DFT results

With DFT-r2SCAN, we obtain for hexagonal Ta$_{6}$Th$_{2}$O$_{19}$ (P6$_{3}$/mcm, hexagonal) an effective mass of holes in the a–b plane of 3.2 m₀ and a hole effective mass along the c axis of 24 m₀.
With r2SCAN+rVV10, we obtain for monoclinic V$_{2}$MgO$_{2}$F$_{8}$ (C2/m, monoclinic) a hole effective mass along [101] of 5.9 m₀, a hole effective mass along the b axis of 35 m₀ and an effective hole mass 9° away from the [10$\bar{1}$] direction of 48 m₀.
Calculations on monoclinic BeMgS$_{2}$ (Cm, monoclinic) with DFT-r2SCAN yield a hole effective mass along the b axis of 0.39 m₀, an effective hole mass 29° away from the [101] direction of 2.0 m₀ and an effective hole mass 5° away from the [10$\bar{1}$] direction of 13 m₀.
Calculations on NiH3IO6·6H2O (Pc) with r2SCAN+rVV10 yield an a-axis hole effective mass of 17 m₀.
Calculations on monoclinic MnBiTeO$_{6}$ (P2$_{1}$/c, monoclinic) with r2SCAN+U yield a hole effective mass along the c axis of 4.0 m₀, a hole effective mass along the b axis of 6.2 m₀ and an a-axis hole effective mass of 7.7 m₀.
With r2SCAN+rVV10, we obtain for triclinic C$_{10}$H$_{10}$ClFN$_{2}$OS (P$\bar{1}$, triclinic) an effective hole mass along a direction 2° from the a axis of 13 m₀ and an effective hole mass 3° away from the [01$\bar{1}$] direction of 41 m₀.
Calculations on rhombohedral potassium cyanide (R3m, rhombohedral) with DFT-r2SCAN yield an effective mass of holes in the a–b plane of 8.3 m₀ and a hole effective mass along the c axis of 1.5 m₀.
Calculations on rhombohedral Ba$_{2}$AsAt (R$\bar{3}$m, rhombohedral) with r2SCAN+rVV10 yield an effective mass of holes in the a–b plane of 3.4 m₀ and a hole effective mass along the c axis of 8.4 m₀.